Crystal; Symmetry; System; Theory; Si–O distance (7th nearest O among the neighbors of Si and of its original site) [angstrom]; Si–O stretching force constant for the 7th nearest O among the neighbors of Si and of its initial site [eV/Å²]
monoclinic zirconium dioxide; P21/c, no. 14; Zr-site Si (Si_{Zr}), neutral, Si relaxed off the site; GGA-PBEsol; 2.92; -1.2